Calculated properties

PBEsol predicts that a freestanding sheet of S6 Sn1 Ti1 V1 (-2% equibiaxial in-plane strain) has a work function of 5.77 eV.

PBEsol predicts that a sheet of WReS4 has a work function of 4.37 eV.

rSCAN predicts that a sheet of NbWMo2S5Se3 (+2% biaxial strain in its plane) (remark: doubtful) has a work function of 5.84 eV.

WC predicts that a freestanding sheet of S2 Se2 Sn1 Zr1 has a work function of 6.05 eV.

optB88-vdW gives a freestanding sheet of Nb1 Se2 (uniaxially strained in-plane by +1.5%, normal to a shortest lattice vector, remaining dimensions unchanged) a work function of 5.72 eV.

LDA predicts that a sheet of C (+0.75% uniaxial strain in its plane, at right angles to a shortest lattice vector) (remark: doubtful) has a work function of 4.50 eV.

WC predicts that a sheet of VSnS2Se2 has a work function of 5.72 eV.

r2SCAN gives a freestanding sheet of Nb1 S2 (+3% equibiaxial in-plane strain) a work function of 5.44 eV.